First-principles data

Calculations on a (101)-oriented InSbS$_3$ surface [Pnma] (terminated by Sb over S and S, from the bulk band edges) with r2SCAN+rVV10 yield an ionization potential of 5.05 eV.

With DFT-r2SCAN, we obtain for the (310) surface of Pb4ZrTi3O12 [I4mm] (ending in half a plane of O over Pb, from the bulk band edges) an ionization potential of 5.48 eV.

With DFT-r2SCAN, we obtain for a (112)-oriented scheelite-type YVO$_4$ surface [I4$_1$/a] (terminated by O over O, from the bulk band edges) an ionization potential of 7.61 eV.

Calculations on a (100)-oriented CaSnF$_6$ surface [Fm$\bar{3}$m] (terminated by F over CaSnF$_4$, from the bulk band edges) with DFT-HSE06 yield an ionization potential of 11.66 eV.

Calculations on a (001)-oriented KHTeOF$_4$ surface [P2$_1$] (terminated by F over TeF, from the bulk band edges) with DFT-r2SCAN yield an ionization potential of 7.69 eV.

Calculations on a (100)-oriented perovskite YCrO$_3$ surface (terminated by 2 O over Y, from the bulk band edges) with DFT-HSE06 yield an ionization potential of 6.43 eV.

With DFT-r2SCAN, we obtain for a (110)-oriented alpha-Zn$_3$V$_2$O$_8$ surface (terminated by O over half a plane of O and ZnVO, from the bulk band edges) an ionization potential of 8.02 eV.

With DFT-HSE06, we obtain for a (100)-oriented Cs$_2$PSe$_5$ surface [P$\bar{1}$] (terminated by Se over Cs, from the bulk band edges) an ionization potential of 5.29 eV.

Calculations on a (120)-oriented AgCu$_2$PS$_4$ surface [Pmn2$_1$] (terminated by CuS over Ag, S and 2 S, from the bulk band edges) with DFT-HSE06 yield an ionization potential of 5.78 eV.

Calculations on a (10$\bar{1}$)-oriented double perovskite Ca$_2$NiWO$_6$ surface (terminated by O over O, from the bulk band edges) with r2SCAN+U yield an ionization potential of 6.84 eV.

Calculations on a (101)-oriented Sr$_2$RhO$_3$ surface [Immm] (terminated by Sr over O, from the bulk band edges) with DFT-r2SCAN yield an ionization potential of 2.01 eV.

Calculations on a (110)-oriented wurtz-stannite Cu$_2$ZnSiS$_4$ surface (terminated by ZnS over CuS, from the bulk band edges) with DFT-r2SCAN yield an ionization potential of 4.99 eV.

With r2SCAN+U, we obtain for a (110)-oriented FeV$_2$O$_4$ surface [I4$_1$/a] (terminated by half a plane of Fe over V$_2$O$_4$, from the bulk band edges) an ionization potential of 4.05 eV.

With DFT-HSE06, we obtain for a (001)-oriented TmFeO$_3$ surface [Pnma] (terminated by O over 2 O and Tm, from the bulk band edges) (remark: 4f levels left out) an ionization potential of 6.13 eV.

With DFT-r2SCAN, we obtain for a (10$\bar{1}$)-oriented Li$_2$SeO$_4$·H$_2$O surface [P2$_1$] (terminated by H over H, half a plane of O and LiO, from the bulk band edges) an ionization potential of 7.13 eV.

With r2SCAN+rVV10, we obtain for a (100)-oriented GeAsSe surface [C2/m] (terminated by Se over As, from the bulk band edges) an ionization potential of 4.98 eV.